Calculated properties

1. tetragonal palladium nickel silicide (PdNiSi2) [P4mm, tetragonal], (110)-oriented surface, 4.6 Å slab: PBE calculated bandgap 0.00 eV
2. monoclinic TiGeSi (001) surface [C2/c, monoclinic], 6.5 Å slab: PBE work function φ 3.95 eV
3. monoclinic BiSb3Te6 [Cm, monoclinic], neutral Bi on the Sb site (BiSb) (site 2 of 3), 30 atoms per supercell, pure elements as reference: PBE+D3(BJ) formation energy E_f -0.21 eV
4. monoclinic cobalt monogermanide (100) surface, 11.4 Å slab: LDA work function φ 4.34 eV
5. wurtzite aluminium nitride [P63mc, hexagonal]: HSE06+D3(BJ) calculated bandgap 5.41 eV; vs measured: band gap 6.2 eV (2H, 300 K)
6. monoclinic GeSiO4 [C2, monoclinic]: SCAN (remark: doubtful: it includes the strain energy of another functional's geometry) E_f -2.38 eV/atom
7. hexagonal Y4As2S3 [P-6m2, hexagonal]: PET-OMat-S (machine-learned potential) maximum zone-centre vibrational frequency of the computational cell 357.2 cm⁻¹
8. GeBi2Sb2Te7 [P-3m1], neutral Te vacancy (next to 6 Bi), 36-atom cell: r²SCAN+rVV10 calculated ε(lowest unoccupied) − ε(highest occupied) 0.057 eV
9. Pd2Si [P-62m], (10-10) surface, 16.8 Å film: PBEsol electronic DOS in a window of about ±0.2 eV centered on the Fermi energy 0.226 states/eV per atom
10. SnGe2Si2 [Cm]: PBE lattice constant a 7.145 Å, unit-cell edge length b 4.130 Å, lattice parameter c 16.96 Å
11. monoclinic ZrHf3Si4Se2S2 [Cm, monoclinic], neutral Se on the S site (SeS), 48-atom supercell: PBEsol mean radial shift ⟨Δr⟩ of the defect's first neighbours (negative if inward) 0.039 Å, maximum change in position of a host atom 0.040 Å
12. monoclinic tantalum niobium nitride (Ta5NbN6) [Cm, monoclinic], neutral Ta vacancy defect (VTa) (site 4 of 4), 24-atom supercell: PBEsol mean radial shift ⟨Δr⟩ of the defect's first neighbours (negative if inward) 0.107 Å, maximum change in position of a host atom 0.163 Å
13. monoclinic Ni2GeSi (100) surface [P21, monoclinic], 13.7 Å slab: r2SCAN surface energy 0.57 J m⁻²
14. fcc nickel, substitutional Pd dopant (PdNi), 1/27 substitution: PBE lattice constant a 3.539 Å, average bond length at the dopant site (12 nearest neighbors) 2.541 Å, lattice volume change on a per-atom basis 1.895 %
15. TaZrCu [I4mm], (100) surface, 8.6 Å film: PET-MAD-S 1.6 (machine-learned potential) surface energy 2.21 J m⁻²
16. monoclinic Pb6S3SeTe2 [P2/m, monoclinic], substitutional Sb on the Pb site (SbPb) (next to 4 S and 2 Te), 1/12 substitution: PBE substitution energy 1.28 eV
17. orthorhombic titanium platinum silicide (TiPtSi2) [Pmn21, orthorhombic], (100)-oriented surface, 7.1 Å slab: PET-MAD-S 1.6 (machine-learned potential) surface energy 1.33 J m⁻²
18. CaF2-type platinum dialuminide (111) surface, 13.6 Å slab: RPBE electronic DOS in a window of about ±0.2 eV centered on the Fermi energy 0.453 states/eV per atom
19. Pt2AuAg [C2/m]: WC (remark: doubtful) mean Fermi velocity ⟨vF⟩ 6.426 10⁵ m/s
20. rock-salt strontium monotelluride (110) surface [Fm-3m, cubic], 7.1 Å slab: RPBE E_vac − E_VBM 3.71 eV
21. tetragonal Al-Ni compound AlNi [P4/mmm, tetragonal]: PBEsol electronic DOS in a window of about ±0.4 eV centered on the Fermi energy 0.435 states/eV per atom, free-carrier plasma energy averaged over all directions 7.222 eV, in-plane Drude plasma frequency 7.277 eV, c-axis unscreened plasma energy 7.112 eV, bulk resistivity × MFP, directional mean 7.257 10⁻¹⁶ Ω m², (ρλ)_ab 7.233 10⁻¹⁶ Ω m²
22. Cu2O [Pn-3m], (111) surface, 10.0 Å film: PET-OMat-S+D3(BJ) (machine-learned potential) surface energy 1.20 J m⁻²
23. hexagonal Sn (elemental tin) [P63/mmc, hexagonal], (0001)-oriented surface, 15.1 Å slab, dangling bonds saturated with H: r2SCAN E_vac − E_VBM 4.59 eV
24. GeSi2C2Sn [P3m1], (11-20) surface, 5.2 Å film: r2SCAN electronic DOS in a window of about ±0.2 eV centered on the Fermi energy 0.295 states/eV per atom